{"formula": "the gas-phase dissociative ionization e⁻ + AlH2Et → AlH2 + C2H5⁺ + 2 e⁻", "xc": "PBE0-D3(BJ)//ωB97X-D3(BJ)", "remark": "not checked against measurements", "thermochemical threshold energy at 0 K [eV]": 11.24}
{"formula": "gas-phase dissociative electron attachment e⁻ + YCl3(NHMe2) → YCl2(NHMe2)⁻ + Cl", "xc": "PBE0-D3(BJ)//ωB97X-D3(BJ)", "remark": "not checked against measurements", "thermochemical threshold energy at 0 K [eV]": 5.07}
{"formula": "gas-phase dissociative electron attachment e⁻ + guan → CH3CHNC(N(CH3)2)NCH(CH3)2⁻ + CH3", "case": "parent molecule: the neutral radical of the N,N'-diisopropyl-2-dimethylamidoguanidinato ligand", "xc": "r2SCAN-D4//ωB97X-D3(BJ)", "remark": "not checked against measurements", "thermochemical threshold energy at 0 K [eV]": 0.77}
{"formula": "gas-phase dissociative ionization e⁻ + CF3CF=CHF → CF3CFCF⁺ (rearranged) + H + 2 e⁻", "case": "parent molecule: (Z)-1,2,3,3,3-pentafluoropropene", "xc": "CCSD(T)//ωB97X-D3(BJ)", "thermochemical threshold energy at 0 K [eV]": 12.54}
{"formula": "dissociative attachment process e + GeF₃(NH₂) → F⁻ + GeF₂(NH₂) in the gas phase", "xc": "PBE0-D3(BJ)//ωB97X-D3(BJ)", "remark": "not checked against measurements", "thermochemical threshold energy at 0 K [eV]": 1.94}
{"formula": "the gas-phase ion-pair formation e⁻ + Nb(NH2) → Nb⁺ + NH2⁻ + e⁻", "xc": "CCSD(T)//ωB97X-D3(BJ)", "remark": "not checked against measurements; an atom's spin-orbit lowering may be too small", "thermochemical threshold energy at 0 K [eV]": 9.95}
{"formula": "gas-phase ion-pair dissociation e⁻ + IrCl₂Br₂ → IrClBr₂⁺ + Cl⁻ + e⁻", "xc": "B2GP-PLYP-D3(BJ)//ωB97X-D3(BJ)", "remark": "not checked against measurements; a ground state's spin is unsure", "thermochemical threshold energy at 0 K [eV]": 7.92}
{"formula": "gas-phase dissociative electron attachment e⁻ + Al(MeCp)Me → Al(MeCp) + CH3⁻", "xc": "r2SCAN-D4//ωB97X-D3(BJ)", "remark": "not checked against measurements", "thermochemical threshold energy at 0 K [eV]": 1.28}
{"formula": "the gas-phase dissociative electron attachment e⁻ + CHCl3 → CCl3 + H⁻", "xc": "r2SCAN-D4//ωB97X-D3(BJ)", "remark": "not checked against measurements", "thermochemical threshold energy at 0 K [eV]": 3.00}
{"formula": "gas-phase dissociative ionization e⁻ + HNEt2 → NHEt⁺ (rearranged) + C2H5 + 2 e⁻", "case": "parent molecule: diethylamine", "xc": "ωB97M-V//ωB97X-D3(BJ)", "thermochemical threshold energy at 0 K [eV]": 8.72}
{"formula": "the gas-phase dissociative electron attachment e⁻ + Ga(iPr)2 → Ga(iPr) + iPr⁻", "xc": "PBE0-D3(BJ)//ωB97X-D3(BJ)", "remark": "not checked against measurements", "thermochemical threshold energy at 0 K [eV]": 1.48}
{"formula": "dissociative electron attachment to gas-phase MoF₂Cl yielding MoF₂⁻ + Cl", "xc": "r2SCAN-D4//ωB97X-D3(BJ)", "remark": "not checked against measurements; a ground state's spin is unsure", "thermochemical threshold energy at 0 K [eV]": 2.88}